{"compound": "Si₂CN₄", "space_group": "Aea2", "system": "Pb_{Si}", "method": "r²SCAN", "shortest Pb–N bond length, q = 0 [Å]": 2.09, "Pb off-site displacement, q = 0 [Å]": 0.41, "shortest Pb–N bond length, q = -1 [Å]": 2.23, "Pb off-site displacement, q = -1 [Å]": 0.75, "shortest Pb–N bond length, q = -2 [Å]": 2.30, "Pb off-site displacement, q = -2 [Å]": 0.96}